SrHfS$_{3}$ (strontium hafnium sulfide) (Cmcm, orthorhombic) by DFT (r2SCAN) → mean electron effective mass 0.34 m_e
ordered GaInTe$_{2.5}$Se$_{0.5}$ (P1, triclinic) by AM05 → mean electron effective mass 0.11 m_e